Calculated properties

- Rb4RuO4 in C2/m: SCAN0 net magnetic moment μ 0.22 μB per atom
- Mg3ScGaO6 in R3m, no. 160: DFT (PBEsol) lowest q = 0 optical phonon frequency ν_opt (minus sign if imaginary) 74.55 cm⁻¹, mean clamped-ion dielectric constant 3.629, mean long-wavelength refractive index 1.905, extraordinary minus ordinary refractive index -0.061
- FeCo3Cu2 in P2/m: DFT (PBEsol) isotropic aggregate V_P 5.741 km/s, transverse sound velocity v_t of the polycrystalline aggregate 2.862 km/s, θ_D^el 431.8 K
- GeSbF5 in C2/c, no. 15: DFT (PBEsol) (remark: doubtful) hole conductivity effective mass (directional harmonic mean) 0.630 mₑ